DFT results

crystal, symmetry, system, theory, remark, result
V13Cr3, #38, -, r2SCAN+rVV10, -, mean density of states in a window of roughly ±0.4 eV centred on E_F 1.336 states/eV per atom
Cd5HgS4Te2, #1, -, HSE, -, theoretical largest spacing between adjacent energy levels near the Fermi level 0.810 eV; theoretical occupied-unoccupied gap 0.810 eV
SrAl, #166, -, r²SCAN, -, V/N 37.2 Å^3/atom
Y2Cr2C3, #12, "P substituting for C (3-fold site), on 1 of 12 sublattice sites", r2SCAN+rVV10, -, substitutional energy -0.69 eV
HfZr4Ti2N7, #160, -, HISS, -, mean density of states in a window of roughly ±0.4 eV centred on E_F 0.295 states/eV per atom
CsKZn2As2 (11-20), #164, 10.5 Å slab, HSE12, -, electron affinity χ 2.23 eV
Mg4La2PtAg (010), #38, 11.0 Å slab, r2SCAN+SOC, -, vacuum work function 3.22 eV
WMo3Se4Te4, #25, "Ta substituting for Mo (site 3 of 3), on 1 of 6 sublattice sites", HSE, "doubtful: the run may have ended in a false, metastable or unconverged electronic or spin state", theoretical largest spacing between adjacent energy levels near the Fermi level 0.805 eV; theoretical occupied-unoccupied gap 0.000 eV; net magnetic moment of the simulation cell (spin only) 0.500 μ_B; maximum site-projected spin moment 0.183 μ_B
Cu3ZnSn2O6, P4mm, -, rev-vdW-DF2, doubtful: two programs disagree under rev-vdW-DF2, mean density of states in a window of roughly ±0.4 eV centred on E_F 0.408 states/eV per atom
CdZn4S2Te3, Cm, "neutral S vacancy (next to 4 Zn), 30-atom cell, from the pure elements", GGA-PBEsol, -, defect formation enthalpy ΔH_f 2.94 eV
CdHg3ZnTe5 (11-20), #160, 4.5 Å slab, r2SCAN+D3(BJ), -, ionization potential (IP) 5.36 eV
InGa4As5, I-4m2, -, r²SCAN, -, heat of formation -0.43 eV per atom